compound  functional  remark  result
amorphous Co74B14Si7Ti5  DFT (r2SCAN)  a learned potential made the glass  density d 7.94 g/cm^3
SiZrON glass (39.7 at.% Si, 2.5 at.% Zr, 4 at.% O and 53.7 at.% N)  r2SCAN+rVV10  a learned potential made the glass  volumetric mass density 3.235 g/cm^3; E 252.767 GPa; mean cationic coordination number ⟨CN⟩ 4.133; average bond distance 1.779 Å; formation energy -1.245 eV/atom
SiBON glass (23.7 at.% Si, 12.2 at.% B, 60.9 at.% O and 3.2 at.% N)  r2SCAN+rVV10  a learned potential made the glass  volumetric mass density 2.139 g/cm^3; E 51.851 GPa; mean cationic coordination number ⟨CN⟩ 3.638; average bond distance 1.559 Å; formation energy -2.703 eV/atom
aluminum hafnium oxide glass (Hf/(Al+Hf) = 0.32)  r2SCAN+rVV10  a learned potential made the glass  density d 5.66 g/cm^3
Se-Ge-Si glass (25 at.% Ge and 11 at.% Si, balance Se)  r2SCAN+rVV10  a learned potential made the glass  density d 3.88 g/cm^3
amorphous Si49Y30B21 oxide  r2SCAN+rVV10  a learned potential made the glass  volumetric mass density 3.231 g/cm^3; E 74.368 GPa; mean cationic coordination number ⟨CN⟩ 4.539; average bond distance 1.885 Å; formation energy -3.155 eV/atom
amorphous Ti51Hf26Nb18Al5  DFT (r2SCAN)  a learned potential made the glass; some cells are partly ordered  density d 7.87 g/cm^3
zinc tungsten gallium oxide glass (W/(Zn+W+Ga) = 0.14, Ga/(Zn+W+Ga) = 0.13)  r2SCAN+rVV10  a learned potential made the glass  volumetric mass density 5.953 g/cm^3; E 85.891 GPa; mean cationic coordination number ⟨CN⟩ 4.490; average bond distance 1.959 Å; formation energy -1.790 eV/atom
S-Se-Ge glass (19 at.% Se and 14 at.% Ge, balance S)  r2SCAN+rVV10  a learned potential made the glass  volumetric mass density 2.730 g/cm^3; E 10.488 GPa; mean coordination number 2.280; average bond distance 2.198 Å; formation energy -0.056 eV/atom
hafnium niobium oxide glass (Nb/(Hf+Nb) = 0.34)  r2SCAN+rVV10  a learned potential made the glass  density d 7.42 g/cm^3
Ge-S-Se glass (34 at.% S and 26 at.% Se, balance Ge)  r2SCAN+rVV10  a learned potential made the glass  volumetric mass density 3.734 g/cm^3; E 23.265 GPa; mean coordination number 2.760; average bond distance 2.334 Å; formation energy -0.217 eV/atom
Te-Ge-Se-Si glass (30 at.% Ge, 15.5 at.% Se and 8 at.% Si, balance Te)  a learned potential  -  volumetric mass density 4.795 g/cm^3; total atomic number density 30.200 atoms/nm³; mean coordination number 2.803
Zr-Si-Hf-O glass (cation ratio Zr:Si:Hf = 57:26:17)  r2SCAN+rVV10  a learned potential made the glass  density d 5.38 g/cm^3
hafnium niobium aluminum oxide glass (Hf0.78Nb0.15Al0.07O2.04)  r2SCAN+rVV10  a learned potential made the glass  volumetric mass density 8.401 g/cm^3; E 144.178 GPa; mean cationic coordination number ⟨CN⟩ 6.364; average bond distance 2.079 Å; formation energy -3.545 eV/atom
HfSrON glass (27.9 at.% Hf, 10.9 at.% Sr, 50.2 at.% O and 11 at.% N)  r2SCAN+rVV10  a learned potential made the glass  density d 8.03 g/cm^3
aluminum yttrium silicon oxide glass (Y/(Al+Y+Si) = 0.4, Si/(Al+Y+Si) = 0.05)  a learned potential  -  volumetric mass density 3.931 g/cm^3; total atomic number density 78.449 atoms/nm³; mean cationic coordination number 5.230
amorphous Ge6Se94  r2SCAN+rVV10  a learned potential made the glass  density d 4.16 g/cm^3
Se-As-Ge glass (19 at.% As and 11 at.% Ge, balance Se)  r2SCAN+rVV10  a learned potential made the glass  volumetric mass density 4.260 g/cm^3; E 13.316 GPa; mean coordination number 2.410; average bond distance 2.398 Å; formation energy -0.075 eV/atom
amorphous Si53Al40Zr7 oxide  r2SCAN+rVV10  a learned potential made the glass  volumetric mass density 2.712 g/cm^3; E 88.118 GPa; mean cationic coordination number ⟨CN⟩ 4.299; average bond distance 1.743 Å; formation energy -3.067 eV/atom
glassy Ta-Nb-B-Pd (23 at.% Nb, 8 at.% B and 7 at.% Pd, balance Ta)  DFT (r2SCAN)  a learned potential made the glass  density d 13.6 g/cm^3
S-Sb-Se-Ge glass (22 at.% Sb, 13 at.% Se and 12 at.% Ge, balance S)  r2SCAN+rVV10  a learned potential made the glass  density d 3.70 g/cm^3
SiCaON glass (26.8 at.% Si, 12.6 at.% Ca, 49.7 at.% O and 10.9 at.% N)  r2SCAN+rVV10  a learned potential made the glass  density d 2.74 g/cm^3
amorphous Sn58Ga30W12 oxide  r2SCAN+rVV10  a learned potential made the glass  density d 6.38 g/cm^3
Zr-doped TiO2 glass (15 cation % Zr)  r2SCAN+rVV10  a learned potential made the glass  density d 4.22 g/cm^3